Calculated properties

compound	space group	case	theory	remark	fault energy per unit area [mJ/m²]
Ru	P6_3/mmc	growth-type intrinsic stacking fault (I1) on (0001), compressed by 3% perpendicular to the plane, with the work term for that constant stress included	PBEsol on r2SCAN geometries	not checked against measurements	437